How well do first-principles methods describe Ce7Ni3 (P63mc)?

Band gap
- calculated, r2SCAN: 0.00 eV
- experiment: 0 eV (Th7Fe3 type, a metal, no gap)

Bulk modulus
- calculated, BLYP: 33.4 GPa
- calculated, revPBE: 39.8 GPa
- calculated, PBE: 51.2 GPa
- calculated, PET-OMat, Reuss's bound at 300 K, on a structure that the potential relaxed and DFT didn't: 42.7 GPa
- calculated, RPBE: 30.1 GPa
- experiment: 24.6 GPa (298 K)